compound & case & method & remark & result \\
\hline
Si2H6 adsorbed on the CH2CHCH2-precovered Si-terminated CoSi2(111) surface (6.3 CH2CHCH2/nm²) & 1.12 nm² cell & rev-vdW-DF2 & the surface itself rearranges; the search may have missed a lower arrangement of the layer & longest Si-H bond length within the adsorbate 1.50 Å; Si-Si bond length within the adsorbate 2.34 Å \\
SiH4 adsorbed on Ni/Si-terminated NiSi(111) & - & rev-vdW-DF2 & - & longest Si-H bond length within the adsorbate 1.51 Å \\